Calculated properties

Within r²SCAN+D3(BJ)-ATM, the (0001) surface of Mg4Cu2Zn [R-3m] (7.0 Å film) (remark: doubtful) is found to have a N(E) within ~0.2 eV of EF of 0.355 states/eV per atom.
Within PBEsol, monoclinic intermetallic Ti3Mo5 (010) [C2/m] (slab thickness = 6.7 Å) is found to have a vacuum work function of 4.75 eV.
A (110)-oriented surface of tetragonal TaB2 (tantalum boride) [I4_1/amd] (slab thickness = 11.2 Å) was studied in HISS, where its theoretical VBM–CBM gap equals 0.00 eV. As measured, bulk TaB2 (phase not stated) has a band gap of 0 eV (metallic, no gap).
Within HSE06, monoclinic AgSnMnTe3 (silver tin manganese telluride) [P2_1/m] (remark: doubtful: it includes the strain energy of another functional's geometry) is found to have a formation energy from the elements of -0.23 eV atom⁻¹.
Within r2SCAN, a neutral vacant gold site in tetragonal intermetallic TiAu2Sn [P4/mmm] (32-atom cell, chemical potentials of the pure elements) is found to have a defect formation enthalpy ΔHf of 0.73 eV.
Within vdW-DF2, tetragonal intermetallic Ni5Ga4Al [P4/mmm] is found to have a N(E) within ~0.2 eV of EF of 0.396 states/eV per atom.
The (10-10) surface of LaPdSn [P-62m] (19.7 Å film) was studied in WC (remark: doubtful: it includes the strain energy of another functional's geometry), where its surface energy equals 1.20 J/m².
Within HSE06, Al substituting for Si in TiNi2Si2 [I4/mmm] (5.56% Al) is found to have a N(E) within ~0.4 eV of EF of 0.492 states/eV per atom.
Within r²SCAN+rVV10, cubic intermetallic TaWCr2 [Fm-3m] is found to have an atomic volume of 14.0 Å³/atom.
Within r2SCAN, cubic intermetallic MgPd2Cu [Fm-3m] is found to have a N(E) within ~0.2 eV of EF of 0.170 states/eV per atom and a Fermi-surface average of vF of 10.13 10⁵ m/s.
Within PBEsol, a tungsten atom occupying a molybdenum lattice site in monoclinic intermetallic MoRh4 [C2/m] (site fraction 1/6) is found to have a substitution energy E_sub of -0.08 eV.
monoclinic In2F3 (indium fluoride) [C2/m] was studied in rVV10, where its theoretical VBM–CBM gap equals 1.25 eV.